DFT results

cubic SrMoO3
functional: r2SCAN meta-GGA
volumetric mass density: 6.07 g/cc
signed distance to the hull of all other phases (positive above): -7 meV per atom
cohesive energy: 5.83 eV atom⁻¹
DOS at the Fermi level: 0.28 per eV per atom
experimental value: density 6.12 g/cm³ (perovskite, from unit-cell volume)

Ca2(O2)F2 (space group P21/m)
functional: BSE on r2SCAN
O K-edge XLD: 15.89 Mb
BSE core-exciton binding energy of the first O K-edge peak: 4.9 eV

NaIO3 (space group R3c)
functional: G0W0@r2SCAN (with r2SCAN's spin-orbit coupling added)
calculated G0W0+SOC direct band gap: 4.92 eV
calculated minimum direct gap minus fundamental gap from G0W0 with spin-orbit coupling: 0.00 eV

HgSnS (space group P21/m)
functional: r2SCAN meta-GGA
hyperbolic bandwidth: 0.00 eV
chroma: 3
lightness index L*: 74
CIELAB red–green component: 0.00
b* (yellowness/blueness): 3
solar absorptance of a flat surface: 57 %

La3Cu3Bi4 (space group I-43d)
functional: r2SCAN+rVV10
bulk modulus B_0: 71 GPa

AlSn2NbO6 (space group R3)
functional: HSE06 with spin-orbit coupling where it matters, averaged at 300 K, over all directions
direction-averaged hole mass from HSE06: 0.51 m₀

Al2GeSiTe2 (space group R3m)
functional: HSE06 hybrid DFT
minimum vertical separation between the two lowest conduction bands near the CBM (HSE06, up to 5 eV): 0.23 eV

Fe2Co3Al (space group P-3m1)
functional: r2SCAN meta-GGA
mean atomic volume: 11.4 Å^3/atom